## InGa$_2$PSb$_2$ (space group I$\bar{4}$m2, no. 119), (100) surface, 4.3 Å film
HSE06 hybrid DFT results
EA: 3.85 eV

## α-SnO (space group P4/nmm), sheet, 4 layers
rev-vdW-DF2 results
EA: 3.95 eV
measured: SnO (P4/nmm): electron affinity = 3.8 eV (printed film about 4 nm thick, UPS)